Calculated properties

We ran SevenNet-0 (machine-learned potential) on FePtCu2 (I-4m2) and found that its elastic stiffness c44 is 64.15 GPa, its ν$_{VRH}$ is 0.380, its polycrystalline P-wave velocity is 4.157 km/s, its transverse sound velocity v$_t$ of the polycrystalline aggregate is 1.830 km/s and its Debye temperature from elastic constants is 262.4 K.
When Nb5 Pd2 (#139) is calculated with PET-OMat-S (machine-learned potential), the elastic stiffness c44 is 17.69 GPa, the ν$_{VRH}$ is 0.418, the polycrystalline P-wave velocity is 4.823 km/s, the transverse sound velocity v$_t$ of the polycrystalline aggregate is 1.814 km/s and the Debye temperature from elastic constants is 236.1 K.
When Ni4 Sn2 Y1 Zn1 (#166) is calculated with SevenNet-0 (machine-learned potential), the elastic stiffness c44 is 16.26 GPa, the ν$_{VRH}$ is 0.411, the polycrystalline P-wave velocity is 3.797 km/s, the transverse sound velocity v$_t$ of the polycrystalline aggregate is 1.477 km/s and the Debye temperature from elastic constants is 197.8 K.
We ran PET-OMat-S (machine-learned potential) on Ir2 Pd1 Ti3 (#123) and found that its elastic stiffness c44 is 68.75 GPa, its ν$_{VRH}$ is 0.353, its polycrystalline P-wave velocity is 4.859 km/s, its transverse sound velocity v$_t$ of the polycrystalline aggregate is 2.317 km/s and its Debye temperature from elastic constants is 312.4 K.